Computed values

β-tin nitride by DFT-LDA -> hole mass (harmonic mean over directions) 3.299 m_e
monoclinic Mg₃Te₂S (space group Cm, No. 8) by HSE06+D3(BJ) -> hole mass (harmonic mean over directions) 0.465 m_e, shear modulus (Hill average) 10.62 GPa, Young's modulus (Hill average) 28.30 GPa, highest zone-centre vibration of the computed cell 354.2 cm⁻¹, Poisson's ratio (Hill average) 0.333